First-principles data

monoclinic Mg₂Pd₃P₂ (space group C2/m) by r2SCAN meta-GGA → hyperbolic spectral bandwidth Δ(ħω) 0.00 eV, average interband ε₂ between 800 and 2500 nm 29
rhombohedral Au₆Zn₈Ge (space group R3̄) by r2SCAN meta-GGA → Au 5d PDOS at EF (states/eV/Au atom) 0.053, Zn 3d PDOS at EF (states/eV/Zn atom) 0.005, Ge 4s PDOS at EF (states/eV/Ge atom) 0.047, Ge 4p PDOS at EF (states/eV/Ge atom) 0.48
cubic Fr₂KTmCl₆ (space group Fm3̄m) by r²SCAN+rVV10 → volume per atom 33.5 A^3/atom
monoclinic BiSb₃Te₃S₃ (space group Cm) by r²SCAN+rVV10 → average Bader volume per Bi atom 23.8 Å3, average Bader volume per Sb atom 23.7 Å3, average Bader volume per Te atom 40.0 Å3, average Bader volume per S atom 27.6 Å3
LaY5Al4 (space group P4/mmm) by r2SCAN meta-GGA → bulk modulus 51 GPa
Bi2AsS (space group R-3m) by r²SCAN+rVV10 → NN Bi–As separation 2.95 angstrom, NN Bi–S separation 2.98 angstrom
tetragonal Sr₂PdAg₃Sn₄ (space group P4̄m2) by r2SCAN meta-GGA → unscreened plasma energy of the conduction electrons 5.12 eV, lowest of the three principal unscreened plasma energies 3.39 eV, energy of the lowest plasmon mode 11.33 eV, plasmonic quality factor −ε1/ε2 at 633 nm 1.1, total solar absorptance of an opaque surface 35 %, visible light transmittance of a 10 nm film 52 %
tetragonal Sr₂FeHfO₆ (space group P4/mmm) by r²SCAN+U → volume per atom 12.8 A^3/atom
trigonal Ba₂Mg₁₂In₇ (space group P3̄) by r2SCAN meta-GGA → NN Mg–In separation 2.95 angstrom, NN Ba–In separation 3.65 angstrom
monoclinic La₄RhPtTe₂ (space group P2/m) by r²SCAN+rVV10 → La 5d PDOS at EF (states/eV/La atom) 0.94, La 4f PDOS at EF (states/eV/La atom) 0.098, Rh 4d PDOS at EF (states/eV/Rh atom) 0.12, Pt 5d PDOS at EF (states/eV/Pt atom) 0.062, Te 5s PDOS at EF (states/eV/Te atom) 0.012, Te 5p PDOS at EF (states/eV/Te atom) 0.22
monoclinic LaPaTe₄ (space group P2₁/m) by r²SCAN+rVV10 → absolute value of the spin moment μS at the Pa site (SOC included) 0.85 μB
triclinic C₁₇H₁₃NO₃ (space group P1̄) by r²SCAN+rVV10 → N-site Vzz -7.25 ×10²¹ V/m², asymmetry parameter of the electric field gradient at N 0.08, N NQCC (absolute value) 3.58 MHz, highest pure quadrupole resonance frequency of nitrogen 2.76 MHz
cubic La₂ZnGa (space group Fm3̄m) by r2SCAN meta-GGA → NN La–Ga separation 3.26 angstrom, NN La–Zn separation 3.26 angstrom
Tl2CuCdF6 (space group I4/mmm) by r²SCAN+U → average Bader volume per Tl atom 26.2 Å3, average Bader volume per Cu atom 8.8 Å3, average Bader volume per Cd atom 13.5 Å3, average Bader volume per F atom 13.4 Å3
FePd6Te (space group P4/mmm) by r2SCAN meta-GGA → number of 3d electrons per iron atom in filled states 6.3, centroid of the occupied Fe 3d PDOS (EF = 0) -4.13 eV, number of 4d electrons per palladium atom in filled states 9.3, centroid of the occupied Pd 4d PDOS (EF = 0) -2.79 eV, number of 5s electrons per tellurium atom in filled states 1.8, centroid of the occupied Te 5s PDOS (EF = 0) -12.36 eV
monoclinic Cu₃Te₄ (space group C2/m) by r²SCAN+rVV10 → reflectivity for light of wavelength 450 nm 45 %, reflectivity for light of wavelength 550 nm 49 %, reflectivity for light of wavelength 633 nm 56 %, reflectivity for light of wavelength 650 nm 58 %